| compound | case | method | remark | result |
|---|---|---|---|---|
| O vacancy with 2 N in place of 2 O beside it near the interface of amorphous SiO2 on β-Ga2O3(-201) | depth 1.0 Å in β-Ga₂O₃ (from interface 1) | HISS | one site in one model; one charge is only metastable; the defect moves or rebonds away from this site; includes a wider rearrangement of the stack; the same calculation in HSE06 missed its lab check | (0/-1) defect level above EV of β-Ga₂O₃ 6.78 eV; (0/-2) defect level above EV of β-Ga₂O₃ 5.79 eV |
| C on O's site with added H near the interface of amorphous Al2O3 on β-Ga2O3(-201) | depth 0.8 Å in β-Ga₂O₃ (from interface 1) | DFT-r2SCAN | one site in one model; a metastable level in HSE06; the passivant doesn't stay bonded at the defect; includes a wider rearrangement of the stack; the same calculation in HSE06 missed its lab check | (+4/+3) defect level above EV of β-Ga₂O₃ 1.25 eV; (+3/+2) defect level above EV of β-Ga₂O₃ 2.77 eV |